Simulation summary

low-cristobalite SiO$_2$(101) (single-silanol coverage: 4.9 nm⁻²), band of the Si-O stretch of OH bonded to Hf and Si (one mode per cell) at the reacting site before the step O-HfI3* + H2O → O-HfI2(OH)* + HI (earlier: HfI4 binds at O-H and loses I as HI), 1.6 nm² cell | rev-vdW-DF2 | bond length averaged over the stretching bonds 1.692 Å